DFT-PBEsol gives Ag2CdGeS4 in I-42m a G<sub>VRH</sub> of 17.60 GPa, an E<sub>VRH</sub> of 48.55 GPa, a C<sub>11</sub> of 80.37 GPa, a C<sub>12</sub> of 60.15 GPa and a C<sub>13</sub> of 59.50 GPa.
SevenNet-0 (machine-learned potential) gives CaCoPd2Ga4 in R-3m a C<sub>44</sub> of 12.81 GPa, a Hill-averaged Poisson ratio of 0.408, a polycrystalline P-wave velocity of 3.765 km s⁻¹, a transverse sound velocity v<sub>t</sub> of the polycrystalline aggregate of 1.482 km s⁻¹ and a Debye temperature (elastic) of 194.1 K.
mBEEF gives AsOFCl<sub>2</sub> in No. 14 a computed E<sub>g</sub>^dir of 3.619 eV.
SCAN+rVV10 predicts that SrCdYTaO6 in F-43m (on the lattice of SrMgYTaO6) has a computed band gap E<sub>g</sub> of 1.85 eV.
DFT (r2SCAN) predicts that MoAu<sub>3</sub> in No. 59 has a DOS within ~0.2 eV of E<sub>F</sub> of 0.905 states/eV per atom, a spin polarization around the Fermi energy of 41.34 % and a maximum spin magnetic moment on a single atom of 1.531 Bohr magnetons.
DFT-PBEsol gives WMoRuCo<sub>3</sub> in No. 160 a net spin moment of 0.37 μB per atom.
DFT (r2SCAN) gives WC in P63/mmc a formation energy per atom of 0.02 eV per atom. Measurements on WC (P-6m2) find a formation enthalpy of -40.2 kJ/mol (298 K).
revTPSS predicts that Ti<sub>3</sub>Sb in No. 223 (-1.6% biaxial strain in the (001) plane) has a DOS within ~0.2 eV of E<sub>F</sub> of 1.633 states/eV per atom.
DFT (r2SCAN) gives RuCo<sub>4</sub>NiAl<sub>2</sub> in No. 166 a DOS within ~0.2 eV of E<sub>F</sub> of 0.269 states/eV per atom and a maximum spin magnetic moment on a single atom of 1.591 Bohr magnetons.
DFT-PBEsol gives KSrCO<sub>3</sub>F in No. 187 (-1% biaxial strain in the (0001) plane) a strain component in the direction normal to (0001) of 0.371 %.
DFT (r2SCAN) predicts that TiNb<sub>2</sub>CrN<sub>4</sub> in No. 160 (remark: doubtful: it includes the strain energy of another functional's geometry) has a formation energy per atom of -1.24 eV per atom.
hybrid DFT (HSE06) gives PbZrPI in No. 160 a DOS within ~0.2 eV of E<sub>F</sub> of 0.319 states/eV per atom and a Fermi velocity averaged over the Fermi surface of 4.191 10⁵ m/s.
r2SCAN+D3(BJ) gives C6Al2Cl10N2S4 in P-1 a maximum distance from N to its first-shell neighbors of 1.339 Å.
DFT (r2SCAN) gives In<sub>2</sub>Ge<sub>2</sub>O<sub>7</sub> in No. 227 (+0.75% biaxial strain in the (111) plane) (remark: doubtful) a harmonic mean of the directional hole effective masses of 1.889 m0.
TM gives Ge8S3Se4Te in P4/mmm (remark: doubtful: it includes the strain energy of another functional's geometry) a formation energy per atom of -0.16 eV per atom.
PET-OMat-S (machine-learned potential) gives K<sub>2</sub>AgAuS<sub>2</sub> in No. 187 (P-6m2 order with 50% unlike pairs) an atomic volume of 25.9 Å3/atom.